Computed values

| compound | symmetry | method | magnetic moment [μB/atom] |
|---|---|---|---|
| rhombohedral CoCdLa<sub>2</sub>O<sub>6</sub> | R-3, rhombohedral | r2SCAN+U | 0.00 |
| orthorhombic NiGdGeSi | Cmcm, orthorhombic | DFT-r2SCAN | 0.00 |